| formula | system | functional | remark | closest C(ads)–Mo(surf) contact [Å] | closest O(ads)–Mo(surf) contact [Å] | C–H bond length in the adsorbate [Å] | C–O bond length in the adsorbate [Å] |
|---|---|---|---|---|---|---|---|
| HCO on the (321) surface of molybdenum precovered with 10.8 fluorine atoms per nm² | lateral cell area: 1.11 nm² | rev-vdW-DF2 | the layer rearranges into a higher form than its reference, and a lower one may exist | 2.13 | 2.07 | 1.11 | 1.38 |